At the r²SCAN level, HfNa3O5Tb (space group Fddd) shows a mass density of 6.24 g cm⁻³ and a ΔE vs. competing phases of 21 meV/atom. At the r2SCAN+U+rVV10 level, CaCu3Tc4O12 (space group Im-3) shows a mass density of 6.47 g cm⁻³ and a ΔE vs. competing phases of -18 meV/atom. According to r2SCAN+rVV10, FO4Sn2V (space group P2/m) has a mass density of 5.82 g cm⁻³, a ΔE vs. competing phases of 72 meV/atom and a cohesive energy (E_coh) of 5.17 eV/atom. According to r²SCAN, SmAgUO5 (space group C2/m) has a mass density of 8.40 g cm⁻³ and a density of states at the Fermi energy of 0.309 per eV per atom. At the r²SCAN level, HgMn3 (space group P-4m2) shows a mass density of 9.14 g cm⁻³, a ΔE vs. competing phases of 68 meV/atom, a cohesive energy (E_coh) of 2.47 eV/atom and a density of states at the Fermi energy of 0.49 per eV per atom. According to r²SCAN, Na4LiH5 (space group Immm) has a mass density of 1.36 g cm⁻³, a ΔE vs. competing phases of 27 meV/atom and a cohesive energy (E_coh) of 2.05 eV/atom. According to r²SCAN, BFe2Tc (space group I-4) has a mass density of 8.55 g cm⁻³, a ΔE vs. competing phases of 101 meV/atom, a cohesive energy (E_coh) of 5.57 eV/atom and a density of states at the Fermi energy of 0.56 per eV per atom. According to r²SCAN, NiScSi2 (space group Cmcm) has a mass density of 4.51 g cm⁻³, a ΔE vs. competing phases of -11 meV/atom, a cohesive energy (E_coh) of 5.27 eV/atom and a density of states at the Fermi energy of 0.36 per eV per atom.